Q: What does HLE16 give for a trigonal PdNaO6I(11-20) slab in P312, trigonal (10.3-Å-thick slab)?
A: The electron affinity (EA) is 8.29 eV.

Task: estimate the TM result for an iodine dopant on a tellurium site (next to 1 Sn, 1 Ti and 1 Zr) in monoclinic SnTiZr2Te8 in P2/m, monoclinic (sublattice concentration 1/16).
Answer: electronic density of states near the Fermi level (within about 0.4 eV) 0.393 states/eV per atom

Q: What does rVV10 give for Pb substituting for Ga (site 4 of 5) in In3Ga5Se8 in P3m1 (1 in 15) (remark: doubtful)?
A: The net spin magnetisation per cell is 0.333 μ_B and the maximum site-projected spin moment is 0.041 μ_B.

Task: estimate the PET-OMat-S (machine-learned potential) result for monoclinic Sn2Au2Sr in P21/m, monoclinic (remark: without LO-TO splitting).
Answer: ω_max(Γ) 153 cm^-1